DFT results

CsRa2BiO5 (cesium radium bismuth oxide) [Immm, #71] by r2SCAN → average electron effective mass 0.60 m0
Ba-Sr-Al compound BaSr2Al [P4mm, #99] by r2SCAN → heat of formation -0.08 eV atom⁻¹
Li3Pa2PuSe6 (lithium protactinium plutonium selenide) [C2/m, #12] by r2SCAN → minimum Li–Se interatomic distance 2.79 Å, minimum Pa–Se interatomic distance 2.90 Å, minimum Pu–Se interatomic distance 2.95 Å
YCr2S4 (yttrium chromium sulfide) [Imma, #74] by r2SCAN → minimum Cr–S interatomic distance 2.41 Å, minimum Y–S interatomic distance 2.68 Å
RbNbB2O6 [Pmn21, #31] by r2SCAN → VB1–VB2 splitting 0.00 eV
Y4GaSe3 (yttrium gallium selenide) [Cmmm, #65] by r2SCAN → occupied Se 4p band centre relative to EF -4.80 eV
Sr2Cu3O5 (strontium copper oxide) [Immm, #71] by r2SCAN → average electron effective mass 3.40 m0
Sr5O4 (strontium oxide) [I4/m, #87] by r2SCAN → C16 -4.6 GPa
Bi3O2(PO4)2 [P-1] by r2SCAN → C11 114 GPa, C12 44.0 GPa, C13 41.4 GPa, C22 99.8 GPa, C23 47.3 GPa, C33 174 GPa
Sc-Ir-Ga compound Sc4IrGa12 [Im-3m, #229] by r2SCAN → Sc 3d partial density of states at the Fermi level per eV per Sc atom 0.42, Ir 5d partial density of states at the Fermi level per eV per Ir atom 0.28, Ga 4s partial density of states at the Fermi level per eV per Ga atom 0.045, Ga 4p partial density of states at the Fermi level per eV per Ga atom 0.15
CaCuRhO4 (calcium copper rhodium oxide) [C2/c, #15] by r2SCAN+U → cell volume per atom 11.7 Å³ per atom
BiCrUO6 (bismuth chromium uranium oxide) [P-31c, #163] by r2SCAN+U → minimum Cr–O interatomic distance 2.00 Å, minimum U–O interatomic distance 2.09 Å, minimum Bi–O interatomic distance 2.38 Å
Ni5RuAl6 [Cmmm] by r2SCAN → real part ε1 of the complex permittivity for 633 nm light -1.1, ε2 at 633 nm 10
SrGaGeH [P3m1] by r2SCAN → electron mass m* in the basal (ab) plane 0.20 m0, electron effective mass along c 0.90 m0
La-Ni-Ga compound LaNiGa [P21/c, #14] by r2SCAN → n(La 5d) per atom summed over filled states 2.2, occupied La 5d band centre relative to EF -2.31 eV, n(La 4f) per atom summed over filled states 0.2, occupied La 4f band centre relative to EF -1.56 eV, n(Ni 3d) per atom summed over filled states 8.8, occupied Ni 3d band centre relative to EF -2.11 eV
Ca-La-Pd-Al compound CaLaPd4Al2 [P-6m2, #187] by r2SCAN → real part ε1 of the complex permittivity for 633 nm light -6.0, ε2 at 633 nm 8.0
Y-Mg-Ir compound Y4MgIr [F-43m, #216] by r2SCAN → Y 4d partial density of states at the Fermi level per eV per Y atom 1.17, Ir 5d partial density of states at the Fermi level per eV per Ir atom 0.18
RbLiN2H4S2O6 [P-1, #2] by r2SCAN → mean atoms-in-molecules (AIM) basin volume for Rb 26.7 Å3, mean atoms-in-molecules (AIM) basin volume for Li 3.1 Å3, mean atoms-in-molecules (AIM) basin volume for N 16.1 Å3, mean atoms-in-molecules (AIM) basin volume for H 3.1 Å3, mean atoms-in-molecules (AIM) basin volume for S 3.9 Å3, mean atoms-in-molecules (AIM) basin volume for O 18.1 Å3
Pd2RhS4 (palladium rhodium sulfide) [Imma, #74] by r2SCAN → Pd 4d partial density of states at the Fermi level per eV per Pd atom 0.55, Rh 4d partial density of states at the Fermi level per eV per Rh atom 0.57, S 3p partial density of states at the Fermi level per eV per S atom 0.52
BaTb2PdO5 (barium terbium palladium oxide) [P4/mbm, #127] by r2SCAN → VB1–VB2 splitting 0.00 eV
Cs3GeAsSe5 [P21/c] by r2SCAN+rVV10 → heat of formation -0.95 eV atom⁻¹
Ca3Fe3SbSi2O14 [P321] by r2SCAN+U → ⟨μ_spin(Fe)⟩ including induced moments 5 μ_B
barium hexahydroxocuprate(II) (Ba2Cu(OH)6) [P21/c, #14] by r2SCAN → bulk modulus divided by modulus of rigidity 2.05, longitudinal speed of sound 4.34 km s⁻¹, shear-wave speed cs 2.36 km s⁻¹, mean acoustic wave velocity 2.63 km s⁻¹, Debye temperature 354 K, amorphous limit of the lattice thermal conductivity 1.0 W/m·K
CsPbSeF [R-3m, #166] by r2SCAN+rVV10 → electric field gradient (EFG) Vzz at cesium nuclei 3.64 ×10²¹ V/m², ηQ(Cs) 0.00, size of the Cs NMR quadrupolar coupling CQ 0.302 MHz, highest Cs NQR frequency 0.065 MHz, electric field gradient (EFG) Vzz at lead nuclei 14.9 ×10²¹ V/m², ηQ(Pb) 0.00